Simulation summary

Task: estimate the HSE06+D3 result for BiSbSSeTe in Pm, No. 6.
Answer: energy of mixing from Sb2SSeTe and Bi2SSeTe in the P21/m structure 3.139 meV/atom